Computed values

Ge3SeTe2 in Pmmn, #59; r2SCAN meta-GGA (remark: doubtful); longest Te bond length in the first coordination shell: 3.124 Å
Ag2GeS2Te in Imm2; HSE06 hybrid DFT; longest Te bond length in the first coordination shell: 2.850 Å
In3GaS4Te2 in Cm, at 6 GPa; r2SCAN meta-GGA; longest Te bond length in the first coordination shell: 2.723 Å; volumetric strain: -15.58 %
ordered HgSe0.125Te0.875 in Pmm2, #25; r2SCAN meta-GGA; longest Te bond length in the first coordination shell: 2.858 Å
W3Se4STe in Cm, #8, P = 2 GPa; r2SCAN+D3(BJ); longest Te bond length in the first coordination shell: 2.705 Å; volumetric strain: -3.965 %
Cu2CdSiSe2Te2 in C2, #5, uniaxial strain ∥ [001]: -2%; HSE06 hybrid DFT; longest Te bond length in the first coordination shell: 2.822 Å; mean strain normal to the load axis: 0.774 %
Ag4TeSe2 in P1, #1; DFT (PBEsol); longest Te bond length in the first coordination shell: 2.926 Å
Bi5As4Te in Immm, #71; r2SCAN meta-GGA; longest Te bond length in the first coordination shell: 3.296 Å
silicon monotelluride in C2, #5, uniaxial strain ∥ [100]: +1%; HSE06+D3; longest Te bond length in the first coordination shell: 2.525 Å; mean strain normal to the load axis: -0.470 %
Ag2Te2Se in C2/m, #12, -4.5% isotropic strain within the (001) plane; r2SCAN meta-GGA; longest Te bond length in the first coordination shell: 2.880 Å; (001) out-of-plane strain: 5.191 %
Li2CdTe2 in P2_1/m, #11, P = 1.5 GPa; r2SCAN meta-GGA; longest Te bond length in the first coordination shell: 3.345 Å; volumetric strain: -7.266 %
PdSiTe in Pca21, +2% biaxial strain in the (100) plane; r2SCAN meta-GGA; longest Te bond length in the first coordination shell: 2.890 Å; (100) out-of-plane strain: -1.113 %